Calculated properties

We ran r²SCAN on the (01-15) surface plane of Al1 Be3 N7 Ti4 (space group P3m1) and found that its surface energy is 1.98 J/m2. We ran r²SCAN on the (10-14) surface plane of Al1 Ga1 O3 (space group R3c) (remark: may be polar) and found that its surface energy is 1.99 J/m2. We ran r²SCAN on the (111) surface plane of B8 Co2 Li1 U1 (space group Pmc2<sub>1</sub>) and found that its surface energy is 2.18 J/m2. We ran PBEsol on the (001) surface plane of O9 S2 Sb2 (space group C2) and found that its surface energy is 0.14 J/m2. We ran r²SCAN on the (10-11) surface of BaMg3Zn2 (space group P6/mmm) and found that its surface energy is 0.72 J/m2. We ran r2SCAN+rVV10 on the (01-12) surface plane of Ca2 Mg1 Te3 (space group R-3m) and found that its surface energy is 0.57 J/m2. We ran r²SCAN on the (001) surface plane of Pb5 S4 Se1 (space group I4/m) and found that its surface energy is 0.18 J/m2. When the (101) surface plane of Ga1 Ge1 O2 Sc2 (space group P-4m2) is calculated with PBEsol, the surface energy is 0.97 J/m2. When the (116) surface plane of Ga2 Sn1 Te1 (space group I-42d) is calculated with r2SCAN+rVV10, the surface energy is 0.65 J/m2. We ran r2SCAN+rVV10 on the (11-1) surface of Ga3OCl5 (space group P21/c) and found that its surface energy is 0.14 J/m2. When the (11-28) surface plane of Al1 In1 Y1 (space group P6<sub>3</sub>/mmc) is calculated with r²SCAN, the surface energy is 1.06 J/m2. When the (100) surface plane of Hf1 O4 Sn1 (space group Cmmm) is calculated with r²SCAN, the surface energy is 1.40 J/m2. When the (100) surface of SiB4As3 (space group P-43m) is calculated with r²SCAN, the surface energy is 1.70 J/m2. We ran r²SCAN on the (01-15) surface of LiTaO3 (space group R-3c) and found that its surface energy is 1.26 J/m2. When the (101) surface of Mo2N (space group I41/amd) is calculated with r²SCAN, the surface energy is 2.31 J/m2. We ran r²SCAN on the (001) surface plane of Al2 Te4 Zn1 (space group I-42m) and found that its surface energy is 0.36 J/m2.